Simulation summary

antifluorite sodium selenide | DD-r2SCANH with spin-orbit coupling | offset of the lowest direct gap above the band gap computed with DD-r²SCANH: 0.00 eV
hexagonal ThSrF6 [P-6, hexagonal] | DD-r2SCANH with spin-orbit coupling | offset of the lowest direct gap above the band gap computed with DD-r²SCANH: 0.05 eV